Compound  System  Theory  Remark  Initial-state contribution to the Ga 1s binding energy shift from the average over Ga atoms in the defect-free film [eV]  Change in the atom's initial-state Ga 1s binding energy on introducing the defect [eV]
amorphous InGaZnO4  Ga atom (bonded to 4 O; 3.97 Å from the defect) at interstitial H (charge -1; as H on metal; nearest metals Zn at 1.6 Å, In at 2.1 Å, Zn at 2.8 Å, In at 3.0 Å and Ga at 3.3 Å)  r2SCAN  not checked against measurements; a learned potential made the glass; usually not the lowest form at this charge; without the cell's charged background, about 0.2 eV higher per unit of positive charge; with the core hole its sign may differ  -0.08  0.18